Relaxed structures from a DFT study of Ta on Si's site at the perfect 60° dislocation in Si (Fd-3m)

They can include metastable forms and reference structures, such as a clean host or a free molecule. Learned potentials proposed many of the starting structures, and made any amorphous part.

The defect in the dipole's cell (Si575Ta, net moment 1 μB), relaxed in r2SCAN:
576
Lattice="18.2425 -18.9558 -1.0481 21.6862 18.9558 0.6063 0 0 15.3992" pbc="T T T"
Si 23.847 -0.418 -0.199
Si 26.017 0.367 -0.229
Si 17.632 -2.762 -0.062
Si 19.816 -16.202 0.012
Si 22.104 -15.403 0.023
Si 22.269 -5.923 0.05
Si 15.482 -3.598 0.006
Si 22.119 -3.556 -0.032
Si 24.34 -2.754 -0.008
Si 15.469 -15.433 0.067
Si 15.633 -13.082 0.135
Si 22.273 -13.035 0.072
Si 17.84 -12.251 0.089
Si 24.548 -12.272 0.112
Si 17.892 -9.891 0.107
Si 24.597 -9.877 0.109
Si 20.104 -9.085 0.082
Si 13.502 -6.832 0.145
Si 20.056 -6.72 0.051
Si 26.849 -6.651 0.122
Si 15.645 -5.951 0.087
Si 29.11 -3.305 0.132
Si 11.299 -3.179 0.143
Si 13.542 -9.151 0.176
Si 26.853 -9.077 0.168
Si 29.1 -5.759 0.185
Si 11.343 -9.882 0.344
Si 10.892 -0.931 0.33
Si 31.537 -2.613 0.373
Si 32.153 -0.276 0.444
Si 9.129 -6.145 0.48
Si 38.779 -0.424 0.517
Si 34.453 0.404 0.527
Si 6.914 -6.788 0.599
Si 9.143 -3.859 0.587
Si 34.933 2.733 0.728
Si 4.987 -2.746 0.755
Si 30.8 3.856 0.904
Si 33.03 6.768 0.887
Si 5.429 -0.411 0.97
Si 7.705 0.309 1.039
Si 1.132 0.412 0.976
Si 30.813 6.138 1.024
Si 8.399 2.617 1.133
Si 28.602 9.86 1.133
Si 10.843 3.287 1.34
Si 10.843 5.74 1.295
Si 26.46 6.774 1.292
Si 13.089 9.057 1.314
Si 26.411 9.107 1.279
Si 24.301 13.068 1.345
Si 28.671 3.134 1.395
Si 24.492 3.556 1.431
Si 17.68 5.911 1.425
Si 24.312 5.912 1.358
Si 13.096 6.631 1.357
Si 19.891 6.709 1.418
Si 19.837 9.072 1.394
Si 15.343 9.863 1.373
Si 22.049 9.876 1.366
Si 22.095 12.236 1.392
Si 15.387 12.26 1.375
Si 17.661 13.023 1.414
Si 24.454 15.42 1.419
Si 15.628 2.723 1.489
Si 22.328 2.741 1.511
Si 17.836 3.546 1.504
Si 17.823 15.392 1.467
Si 20.109 16.189 1.478
Si 29.227 0.842 1.574
Si 13.978 -0.459 1.672
Si 20.555 -0.415 1.713
Si 16.118 0.387 1.659
Si 22.738 0.405 1.72
Si 27.256 -0.353 1.764
Si 18.749 -15.402 1.948
Si 18.764 -3.566 1.88
Si 25.563 -3.507 1.95
Si 14.38 -2.809 1.926
Si 20.95 -2.762 1.869
Si 16.51 -16.239 1.971
Si 18.927 -13.041 2.003
Si 21.167 -12.24 1.997
Si 21.222 -9.871 2.007
Si 16.802 -9.094 2.038
Si 23.461 -9.082 2.023
Si 16.744 -6.741 2.012
Si 23.427 -6.702 1.987
Si 18.929 -5.926 1.968
Si 25.665 -5.891 2.028
Si 12.366 -3.906 2.047
Si 27.823 -2.652 2.016
Si 14.589 -12.253 2.072
Si 14.619 -9.919 2.097
Si 27.977 -9.925 2.111
Si 30.232 -6.623 2.137
Si 12.438 -6.188 2.123
Si 10.238 -9.162 2.306
Si 32.519 -5.879 2.252
Si 32.643 -3.491 2.292
Si 10.232 -6.862 2.367
Si 34.984 -2.76 2.357
Si 35.476 -0.427 2.443
Si 31.368 0.701 2.439
Si 5.865 -5.965 2.547
Si 8.123 -2.953 2.547
Si 37.751 0.38 2.461
Si 5.936 -3.637 2.647
Si 33.984 3.633 2.681
Si 10.844 -0.897 2.776
Si 31.78 2.976 2.782
Si 34.073 5.959 2.784
Si 2.179 -0.397 2.901
Si 4.469 0.405 2.938
Si 8.565 -0.67 2.96
Si 4.95 2.741 2.995
Si 29.714 6.838 2.985
Si 29.697 9.139 3.038
Si 7.298 3.463 3.06
Si 7.421 5.854 3.093
Si 27.551 6.044 3.224
Si 9.71 6.595 3.197
Si 11.965 9.899 3.221
Si 25.317 9.918 3.202
Si 25.347 12.25 3.246
Si 12.151 2.623 3.319
Si 14.288 5.874 3.302
Si 21.014 5.913 3.344
Si 16.522 6.691 3.337
Si 23.202 6.714 3.288
Si 16.482 9.071 3.306
Si 23.142 9.072 3.277
Si 18.72 9.86 3.319
Si 18.77 12.229 3.335
Si 21.01 13.029 3.328
Si 19.003 2.747 3.445
Si 25.546 2.772 3.393
Si 14.399 3.492 3.378
Si 21.189 3.555 3.422
Si 27.617 3.717 3.382
Si 21.183 15.39 3.391
Si 23.426 16.222 3.371
Si 12.691 0.304 3.5
Si 17.231 -0.424 3.623
Si 19.397 0.4 3.61
Si 23.929 -0.405 3.669
Si 26.095 0.468 3.652
Si 22.117 -3.559 3.815
Si 17.641 -2.767 3.794
Si 24.334 -2.75 3.838
Si 19.818 -16.2 3.861
Si 15.471 -15.431 3.912
Si 22.101 -15.397 3.872
Si 22.272 -13.031 3.921
Si 17.846 -12.252 3.939
Si 20.105 -9.086 3.931
Si 20.055 -6.721 3.897
Si 15.645 -5.955 3.942
Si 22.268 -5.926 3.898
Si 15.493 -3.6 3.851
Si 11.222 -2.997 3.856
Si 15.637 -13.077 3.978
Si 24.546 -12.269 3.959
Si 17.893 -9.891 3.956
Si 24.595 -9.877 3.957
Si 26.853 -9.082 4.018
Si 26.847 -6.659 3.976
Si 29.101 -5.781 4.044
Si 29.103 -3.337 3.998
Si 13.548 -9.179 4.055
Si 13.516 -6.869 4.05
Si 11.341 -9.9 4.199
Si 31.528 -2.658 4.218
Si 9.138 -6.095 4.319
Si 32.152 -0.341 4.348
Si 6.922 -6.749 4.444
Si 9.136 -3.796 4.411
Si 38.79 -0.431 4.375
Si 34.457 0.401 4.38
Si 5.01 -2.748 4.621
Si 34.93 2.737 4.579
Si 33.021 6.749 4.741
Si 1.121 0.416 4.822
Si 30.804 3.794 4.781
Si 5.525 -0.422 4.862
Si 30.806 6.091 4.867
Si 7.873 0.288 4.977
Si 8.431 2.623 4.994
Si 28.598 9.899 4.983
Si 10.849 5.745 5.15
Si 26.422 6.862 5.107
Si 26.394 9.172 5.114
Si 10.858 3.295 5.199
Si 24.298 5.938 5.216
Si 13.101 6.633 5.209
Si 13.091 9.057 5.166
Si 19.837 9.073 5.243
Si 15.346 9.858 5.226
Si 22.05 9.875 5.211
Si 22.096 12.238 5.241
Si 15.393 12.251 5.23
Si 24.306 13.063 5.196
Si 15.616 2.724 5.334
Si 28.72 2.98 5.313
Si 24.442 3.582 5.303
Si 17.676 5.909 5.274
Si 19.889 6.707 5.266
Si 17.665 13.016 5.266
Si 17.832 15.382 5.322
Si 24.467 15.419 5.278
Si 20.112 16.184 5.329
Si 22.298 2.749 5.367
Si 17.832 3.541 5.351
Si 13.847 -0.503 5.493
Si 20.553 -0.417 5.547
Si 16.014 0.376 5.49
Si 22.716 0.406 5.533
Si 18.766 -3.572 5.732
Si 20.949 -2.764 5.717
Si 27.258 -0.33 5.65
Si 16.514 -16.236 5.819
Si 18.754 -15.404 5.799
Si 23.42 -6.709 5.838
Si 18.934 -5.931 5.819
Si 12.294 -3.735 5.81
Si 25.546 -3.515 5.798
Si 14.382 -2.811 5.763
Si 18.929 -13.043 5.856
Si 14.599 -12.274 5.927
Si 21.168 -12.243 5.85
Si 21.22 -9.874 5.858
Si 16.805 -9.095 5.888
Si 23.458 -9.088 5.875
Si 16.75 -6.741 5.863
Si 12.39 -6.06 5.939
Si 25.656 -5.897 5.878
Si 27.794 -2.649 5.858
Si 14.633 -9.948 5.957
Si 27.977 -9.923 5.963
Si 30.234 -6.628 5.995
Si 10.243 -9.14 6.145
Si 32.522 -5.883 6.104
Si 10.224 -6.838 6.205
Si 32.646 -3.495 6.151
Si 34.99 -2.763 6.207
Si 35.484 -0.43 6.3
Si 37.759 0.381 6.313
Si 31.373 0.659 6.297
Si 5.88 -5.952 6.405
Si 8.186 -2.949 6.421
Si 29.088 0.886 6.404
Si 5.98 -3.623 6.513
Si 34.003 3.628 6.546
Si 31.815 2.946 6.646
Si 34.079 5.954 6.634
Si 2.149 -0.396 6.739
Si 4.424 0.415 6.752
Si 4.945 2.745 6.839
Si 29.709 6.859 6.811
Si 8.768 -0.725 6.917
Si 7.295 3.476 6.902
Si 7.418 5.862 6.939
Si 29.703 9.158 6.873
Si 27.502 6.185 7.031
Si 9.709 6.599 7.047
Si 27.567 3.903 7.103
Si 23.194 6.734 7.143
Si 23.139 9.088 7.13
Si 11.967 9.896 7.075
Si 25.318 9.928 7.065
Si 25.358 12.26 7.105
Si 12.157 2.592 7.179
Si 25.561 2.792 7.223
Si 14.4 3.482 7.233
Si 14.288 5.867 7.155
Si 21.011 5.917 7.196
Si 16.522 6.687 7.19
Si 16.482 9.068 7.16
Si 18.72 9.859 7.171
Si 18.768 12.228 7.19
Si 21.007 13.027 7.179
Si 21.173 15.388 7.245
Si 23.412 16.22 7.217
Si 18.993 2.747 7.298
Si 21.173 3.558 7.279
Si 17.218 -0.421 7.438
Si 12.758 0.278 7.424
Si 19.391 0.399 7.438
Si 23.821 -0.406 7.499
Si 25.959 0.44 7.468
Si 17.631 -2.762 7.637
Si 19.814 -16.205 7.719
Si 22.102 -15.405 7.727
Si 22.264 -5.928 7.749
Si 15.481 -3.597 7.705
Si 22.11 -3.563 7.664
Si 24.318 -2.742 7.683
Si 15.489 -15.436 7.769
Si 15.64 -13.083 7.837
Si 22.272 -13.037 7.774
Si 17.845 -12.252 7.79
Si 24.547 -12.274 7.813
Si 17.892 -9.892 7.807
Si 24.595 -9.88 7.81
Si 20.103 -9.087 7.782
Si 13.503 -6.83 7.844
Si 20.052 -6.724 7.751
Si 26.845 -6.655 7.825
Si 15.645 -5.95 7.786
Si 29.095 -3.312 7.843
Si 11.3 -3.175 7.842
Si 13.544 -9.147 7.875
Si 26.852 -9.08 7.869
Si 29.097 -5.765 7.89
Si 11.345 -9.876 8.041
Si 10.894 -0.927 8.03
Si 31.532 -2.64 8.068
Si 9.13 -6.138 8.181
Si 32.205 -0.331 8.218
Si 34.484 0.394 8.25
Si 6.914 -6.776 8.3
Si 9.145 -3.853 8.287
Si 38.769 -0.425 8.251
Si 34.961 2.727 8.429
Si 4.987 -2.746 8.457
Si 30.794 3.854 8.595
Si 33.031 6.775 8.579
Si 5.428 -0.411 8.671
Si 7.705 0.309 8.739
Si 1.127 0.409 8.692
Si 30.815 6.139 8.692
Si 8.399 2.617 8.833
Si 28.596 9.876 8.833
Si 29.031 0.939 8.858
Si 28.63 3.191 9.007
Si 10.844 3.286 9.04
Si 10.844 5.739 8.996
Si 26.416 6.855 8.986
Si 13.091 9.053 9.018
Si 26.39 9.164 8.983
Si 24.302 13.066 9.047
Si 24.447 3.59 9.132
Si 17.681 5.912 9.127
Si 24.288 5.943 9.065
Si 13.098 6.628 9.058
Si 19.891 6.712 9.119
Si 19.837 9.075 9.095
Si 15.345 9.862 9.079
Si 22.048 9.881 9.065
Si 22.094 12.24 9.092
Si 15.389 12.258 9.09
Si 17.662 13.022 9.122
Si 24.454 15.418 9.121
Si 15.629 2.724 9.191
Si 22.301 2.751 9.216
Si 17.837 3.546 9.208
Si 17.821 15.391 9.187
Si 20.107 16.187 9.188
Si 13.981 -0.457 9.374
Si 20.526 -0.417 9.408
Si 27.173 -0.298 9.418
Si 16.122 0.387 9.36
Si 22.693 0.407 9.402
Si 18.76 -3.57 9.579
Si 25.546 -3.5 9.641
Si 14.382 -2.807 9.626
Si 20.943 -2.762 9.566
Si 16.501 -16.241 9.687
Si 18.743 -15.404 9.655
Si 18.924 -13.043 9.707
Si 21.164 -12.242 9.7
Si 21.22 -9.873 9.708
Si 16.798 -9.098 9.737
Si 23.458 -9.084 9.724
Si 16.741 -6.745 9.712
Si 23.422 -6.704 9.686
Si 18.925 -5.93 9.668
Si 25.656 -5.886 9.725
Si 12.368 -3.903 9.746
Si 27.785 -2.609 9.699
Si 14.58 -12.262 9.768
Si 14.615 -9.925 9.795
Si 27.976 -9.926 9.813
Si 30.229 -6.625 9.841
Si 12.44 -6.185 9.822
Si 10.242 -9.156 10.003
Si 32.511 -5.867 9.962
Si 32.616 -3.472 10.02
Si 31.125 0.704 10.031
Si 10.234 -6.857 10.066
Si 34.962 -2.753 10.069
Si 8.125 -2.951 10.248
Si 35.41 -0.414 10.212
Si 37.71 0.382 10.192
Si 5.866 -5.962 10.251
Si 5.937 -3.635 10.349
Si 31.784 2.927 10.431
Si 33.979 3.611 10.365
Si 10.846 -0.896 10.475
Si 34.063 5.942 10.47
Si 2.183 -0.4 10.608
Si 4.472 0.404 10.642
Si 8.567 -0.669 10.66
Si 4.95 2.74 10.698
Si 29.72 6.844 10.66
Si 29.702 9.144 10.729
Si 7.298 3.462 10.761
Si 7.421 5.853 10.794
Si 27.533 6.122 10.884
Si 9.71 6.595 10.897
Si 11.965 9.897 10.922
Si 25.312 9.931 10.921
Si 12.152 2.622 11.021
Si 27.591 3.82 10.99
Si 14.29 5.873 11.004
Si 21.011 5.92 11.05
Si 16.524 6.69 11.041
Si 23.193 6.736 10.995
Si 16.484 9.07 11.011
Si 23.137 9.087 10.982
Si 18.722 9.86 11.022
Si 18.772 12.228 11.04
Si 25.346 12.259 10.959
Si 21.012 13.028 11.032
Si 25.547 2.8 11.06
Si 14.4 3.491 11.081
Si 21.187 3.563 11.133
Si 21.184 15.388 11.097
Si 23.428 16.218 11.075
Si 12.693 0.304 11.201
Si 19.004 2.748 11.155
Si 17.232 -0.423 11.329
Si 23.885 -0.397 11.339
Si 19.398 0.401 11.318
Si 26.03 0.477 11.314
Si 22.114 -3.557 11.512
Si 17.642 -2.767 11.495
Si 24.327 -2.738 11.534
Si 19.816 -16.2 11.565
Si 15.438 -15.438 11.617
Si 22.1 -15.397 11.573
Si 22.271 -13.031 11.622
Si 17.833 -12.257 11.64
Si 20.101 -9.088 11.631
Si 20.052 -6.723 11.597
Si 15.644 -5.957 11.642
Si 22.266 -5.925 11.597
Si 15.494 -3.602 11.552
Si 11.223 -2.997 11.556
Si 15.62 -13.084 11.679
Si 24.545 -12.27 11.659
Si 17.888 -9.895 11.656
Si 24.594 -9.877 11.657
Si 26.849 -9.08 11.716
Si 13.515 -6.872 11.749
Si 26.839 -6.656 11.673
Si 29.087 -5.773 11.734
Si 29.078 -3.326 11.681
Si 13.546 -9.183 11.754
Si 11.34 -9.907 11.893
Si 31.466 -2.597 11.923
Si 9.14 -6.096 12.019
Si 6.925 -6.754 12.144
Si 9.137 -3.797 12.112
Si 38.784 -0.429 12.081
Si 31.829 -0.218 12.107
Si 34.257 0.423 12.105
Si 5.013 -2.748 12.323
Si 34.886 2.728 12.287
Si 30.843 3.771 12.422
Si 33.02 6.739 12.43
Si 1.118 0.417 12.523
Si 30.81 6.069 12.531
Si 5.532 -0.424 12.562
Si 7.877 0.288 12.677
Si 8.433 2.623 12.694
Si 28.764 2.871 12.734
Si 28.606 9.892 12.68
Si 10.849 5.745 12.85
Si 26.434 6.85 12.811
Si 26.403 9.166 12.828
Si 10.859 3.294 12.899
Si 24.3 5.95 12.914
Si 13.1 6.633 12.909
Si 13.091 9.057 12.866
Si 19.837 9.072 12.947
Si 15.344 9.862 12.926
Si 22.05 9.877 12.919
Si 22.097 12.238 12.946
Si 15.389 12.256 12.933
Si 24.308 13.063 12.908
Si 15.617 2.723 13.038
Si 24.472 3.602 12.98
Si 17.677 5.907 12.978
Si 19.89 6.708 12.972
Si 17.662 13.019 12.967
Si 17.822 15.386 13.024
Si 24.471 15.417 12.984
Si 20.106 16.184 13.03
Si 22.322 2.761 13.07
Si 17.833 3.539 13.058
Si 13.847 -0.505 13.196
Si 27.293 -0.316 13.181
Si 16.015 0.375 13.195
Si 22.735 0.421 13.233
Si 20.568 -0.411 13.259
Si 18.769 -3.571 13.434
Si 20.954 -2.76 13.418
Si 16.497 -16.235 13.517
Si 18.742 -15.404 13.497
Si 21.164 -12.242 13.549
Si 23.422 -6.704 13.537
Si 18.934 -5.931 13.519
Si 12.294 -3.738 13.51
Si 25.553 -3.499 13.492
Si 14.382 -2.813 13.463
Si 27.793 -2.619 13.545
Si 18.923 -13.043 13.554
Si 14.575 -12.288 13.627
Si 21.219 -9.873 13.557
Si 16.798 -9.101 13.588
Si 23.458 -9.085 13.574
Si 16.749 -6.744 13.563
Si 12.389 -6.064 13.638
Si 25.657 -5.887 13.577
Si 14.624 -9.958 13.657
Si 27.977 -9.92 13.66
Si 30.23 -6.618 13.686
Si 10.246 -9.149 13.843
Si 32.513 -5.861 13.797
Si 32.621 -3.465 13.837
Si 10.223 -6.845 13.904
Si 34.97 -2.748 13.899
Si 35.423 -0.407 13.965
Si 37.722 0.386 13.997
Si 5.883 -5.958 14.106
Si 8.186 -2.951 14.121
Si 30.86 0.708 14.141
Si 5.981 -3.627 14.213
Si 33.931 3.599 14.249
Si 34.05 5.928 14.333
Si 2.159 -0.395 14.432
Si 4.431 0.416 14.449
Si 31.727 2.898 14.351
Si 4.948 2.746 14.537
Si 29.759 6.837 14.499
Si 8.767 -0.727 14.618
Si 7.297 3.477 14.601
Si 7.419 5.864 14.638
Si 29.707 9.143 14.569
Ta 28.335 1.391 14.688
Si 27.566 6.141 14.709
Si 9.709 6.602 14.745
Si 27.62 3.84 14.805
Si 23.204 6.727 14.848
Si 23.145 9.081 14.835
Si 11.965 9.903 14.77
Si 25.327 9.911 14.778
Si 25.363 12.248 14.813
Si 12.155 2.59 14.879
Si 25.58 2.761 14.883
Si 14.396 3.481 14.933
Si 14.285 5.866 14.855
Si 21.018 5.915 14.899
Si 16.519 6.687 14.889
Si 16.48 9.067 14.857
Si 18.718 9.858 14.871
Si 18.767 12.226 14.887
Si 21.007 13.026 14.879
Si 21.176 15.386 14.941
Si 23.412 16.223 14.915
Si 19.005 2.747 15.001
Si 21.19 3.556 14.981
Si 17.226 -0.42 15.142
Si 12.754 0.276 15.124
Si 19.404 0.4 15.148
